Calculated properties

Compound; Case; Functional; Remark; Result
H-terminated Si(100)-(2×1) (one H per dimer atom); etch step (*Si)2(*SiH)SiH + OH(g) → (*Si)2(*SiH)Si• + H2O(g) (OH• taking H), 1.18 nm² cell; RPBE//r²SCAN+rVV10; "r2SCAN+rVV10 missed its lab check on barriers; no saddle was found; semilocal DFT tends to lower or remove radicals' barriers"; ΔE_overall (maximum of later-state minus earlier-state energy, incl. desorption) 0.00 eV
a-Al2O3 with 7.2 OH/nm²; etch step *Al + *OH + HF(g) → *Al-F + H2O(g) (HF turning OH into H2O), 1.11 nm² cell; HSE06-D3(BJ)//r²SCAN+rVV10; "not checked against measurements; a barrierless path may exist; a better way to the gas may need less; one patch of a glass that a learned potential made; other bonds change too; the surface is metastable, as it has a lower form"; max_(i<j) (Ej − Ei) along the reaction path, including desorption 0.90 eV
InF3(01-12); ligand transfer F* + SiCl(CH3)3 → Cl* + SiF(CH3)3, which hands Cl to a top In atom (originally bonded to 6 F), 1.17 nm² cell; HSE06-D3(BJ)//r²SCAN+rVV10; "r2SCAN+rVV10 missed its lab check on barriers; a more strongly bound state lies off this path"; max_(i<j) (Ej − Ei) along the reaction path, including desorption 0.57 eV
inward transport of atomic fluorine at the NiAl (100) facet terminated by aluminum; the most weakly bound atom of an adsorbed layer of 4.5 F atoms/nm² (3 per cell), with the others left on the surface, from its most stable site up to 2.15 Å deep to that 2.15 to 4.3 Å deep; r²SCAN+rVV10 on rescaled rev-vdW-DF2 geometries; "not checked against measurements; metastable, as a structure with another adatom moved lies lower"; overall barrier height excluding zero-point energy 1.15 eV
Ge(110), with one F on each top Ge atom; "etch step (*Ge)GeF3 + H(g) → *Ge• + GeHF3(g) (H• breaking the last Ge-Ge back bond; once the site has reacted with 2 F2), 1.36 nm² cell"; HSE06-D3(BJ)//r²SCAN+rVV10; "this method missed its lab check on barriers; a barrierless path may exist; other bonds change too; semilocal DFT tends to lower or remove radicals' barriers"; max_(i<j) (Ej − Ei) along the reaction path, including desorption 0.62 eV
inward transport of atomic nitrogen at the ZrSi2 (021) facet terminated by silicon; axes c < a < b, the most weakly bound atom of an adsorbed layer of 9.8 N atoms/nm² (6 per cell), with the others left on the surface, from its most stable site up to 2.58 Å deep to that 2.58 to 5.16 Å deep; rev-vdW-DF2; "not checked against measurements; the layer reconstructs the surface, and other reconstructions may be lower; metastable, as a structure with one of the layer's atoms under the surface lies lower"; "overall barrier height excluding zero-point energy 2.21 eV; ZPE(TS) − ZPE(IS) -0.02 eV; kinetic prefactor (300 °C) 7.7e+12 s⁻¹"
a-SiO2 with 4.1 OH/nm²; "etch step (*O)2SiF2 + HF(g) + NH3(g) → (*O)SiF3 + *OH + NH3(g) (HF breaking the Si-O back bond, with NH3 as the proton's relay; once the site has reacted with 1 HF), at a site where one Si atom starts bonded to F at 1.57, F at 1.57, O at 1.61, O at 1.61 Å, 1.45 nm² cell"; rev-vdW-DF2//r²SCAN+rVV10; "r2SCAN+rVV10 missed its lab check on barriers; a better way to the gas may need less; one patch of a glass that a learned potential made; one site of one small amorphous model; the surface is metastable, as it has a lower form"; max_(i<j) (Ej − Ei) along the reaction path, including desorption 1.29 eV
outward boron transport at the (110)-oriented rhodium surface; 1.6 B atoms/nm², from its most stable site 2.15 to 4.3 Å deep to that up to 2.15 Å deep; r²SCAN+rVV10 on rescaled rev-vdW-DF2 geometries; not checked against measurements; overall barrier height excluding zero-point energy 1.88 eV
hydroxylated monoclinic HfO2(-111) with 2.3 terminal and 2.3 bridging OH/nm²; "reaction (O)2Hf(NEtMe)2* + H2O → (O)2Hf(NEtMe)(OH)* + HNEtMe (co-reactant's ligand exchange; following O-H* + Hf(NEtMe)4 → O-Hf(NEtMe)3* + HNEtMe and then O-H* + O-Hf(NEtMe)3* → (O)2Hf(NEtMe)2* + HNEtMe; the grafted Hf is bonded to three O of the surface), 1.31 nm² cell"; HSE06-D3(BJ)//r²SCAN+rVV10; "r2SCAN+rVV10 missed its lab check on barriers; the path ends above the lowest product, and the step's own rise may be far lower"; ΔE‡_overall, largest rise from any state to a subsequent one, desorption step included 1.42 eV
ZrF4(100) in the β phase; ligand transfer F* + HBr → Br* + HF, which hands Br to a top Zr atom (originally bonded to 6 F), 1.54 nm² cell; rev-vdW-DF2//r²SCAN+rVV10; "r2SCAN+rVV10 missed its lab check on barriers; a barrierless path may exist; a more strongly bound state lies off this path"; max_(i<j) (Ej − Ei) along the reaction path, including desorption 0.73 eV
outward migration of atomic fluorine at the silicon-terminated (111) surface of NiSi2; the most weakly bound atom of an adsorbed layer of 5.9 F atoms/nm² (3 per cell), with the others left on the surface, from its most stable site 2.58 to 5.16 Å deep to that up to 2.58 Å deep; rev-vdW-DF2; "not checked against measurements; a whole plane shifted sideways, so it may depend on the slab's size"; "overall barrier height excluding zero-point energy 0.77 eV; ZPE(TS) − ZPE(IS) 0.01 eV; kinetic prefactor (300 °C) 1.8e+12 s⁻¹"
fluorinated monoclinic ZrO2(-111), with 18.0 F per nm²; ligand transfer F* + SiHCl(CH3)2 → H* + SiFCl(CH3)2, which hands H to a top Zr atom (originally bonded to 5 F and 3 O), 1.33 nm² cell; rev-vdW-DF2//r²SCAN+rVV10; "r2SCAN+rVV10 missed its lab check on barriers; the product has a lower form; the starting site has a lower form; the surface is metastable, as it has a lower form"; max_(i<j) (Ej − Ei) along the reaction path, including desorption 1.29 eV
inward transport of atomic oxygen at the IrSi (011) facet terminated by silicon; axes b < a < c, the most weakly bound atom of an adsorbed layer of 5.1 O atoms/nm² (4 per cell), with the others left on the surface, from its most stable site on the surface to that up to 2.15 Å deep; RPBE on rescaled rev-vdW-DF2 geometries; "not checked against measurements; the layer reconstructs the surface, and other reconstructions may be lower; metastable, as a structure with a displaced host atom lies lower; a whole plane shifted sideways, so it may depend on the slab's size; the saddle leads to a state with another adatom moved"; overall barrier height excluding zero-point energy 1.36 eV
ScF3(100) slab at its fivefold-coordinated site; ligand transfer F* + Sn(acac)2 → acac* + SnF(acac), which hands acac to a top Sc atom (originally bonded to 5 F), 1.62 nm² cell; ωB97M-V//r²SCAN+rVV10; "r2SCAN+rVV10 missed its lab check on barriers; a higher saddle may lie on the way; a lower path may exist; the product has a lower form; the saddle covers only a later part of the step"; max_(i<j) (Ej − Ei) along the reaction path, including desorption 2.14 eV
F in-diffusion at the Ru/Si-terminated CsCl-type RuSi(110) surface; the most weakly bound atom of an adsorbed layer of 9.6 F atoms/nm² (7 per cell), with the others left on the surface, from its most stable site on the surface to that up to 2.15 Å deep; r²SCAN+rVV10 on rescaled rev-vdW-DF2 geometries; "not checked against measurements; metastable, as a structure with another adatom moved lies lower; the saddle leads to a state with a displaced host atom"; overall barrier height excluding zero-point energy 4.24 eV
inward diffusion of H at the stepped Ru(10-15) surface; the most weakly bound atom of an adsorbed layer of 9.9 H atoms/nm² (10 per cell), with the others left on the surface, from its most stable site up to 2.15 Å deep to that 2.15 to 4.3 Å deep; RPBE on rescaled rev-vdW-DF2 geometries; not checked against measurements; overall barrier height excluding zero-point energy 0.63 eV